First-principles data

According to r2SCAN+rVV10, the (11-23) surface of Rb3TlAt4 in R-3m has a surface energy σ of 0.23 J/m^2.
According to r2SCAN, rhombohedral CuCrS<sub>2</sub> in #160 has a magnetic moment of 0.00 μB/atom.
At the r2SCAN level, tetragonal Hf<sub>2</sub>VAu in #139 shows a cell volume per atom of 18.9 Å3/atom.
At the r2SCAN level, TiNbSn2 in P63/mmc shows a cell volume per atom of 20.1 Å3/atom.